Computed values

CuAu-I ordered InGaAs2 (space group P-4m2, no. 115), nearest-neighbor V_{In}–Si_{In} pair, alternating In and Ga (001) layers (actual alloy largely disordered), q = -2, point group Cs | r²SCAN | average Si–As bond length (4 bonds of the defect Si, 64-site supercell, single k-point) 2.425 Å | net spin magnetic moment 0 μ_B